Simulation summary

Task: estimate the r²SCAN+rVV10 result for orthorhombic AlLa3Se2 (space group Immm).
Answer: mean atomic volume 29.7 A^3/atom

Task: estimate the DFT-r2SCAN result for orthorhombic AgCaGe (space group Pnma).
Answer: electron occupation of the 4d subshell per silver atom 9.8, barycentre of the filled part of the Ag 4d band referenced to the Fermi energy -5.24 eV, electron occupation of the 4s subshell per germanium atom 1.6, barycentre of the filled part of the Ge 4s band referenced to the Fermi energy -8.45 eV, electron occupation of the 4p subshell per germanium atom 3.7 and barycentre of the filled part of the Ge 4p band referenced to the Fermi energy -2.35 eV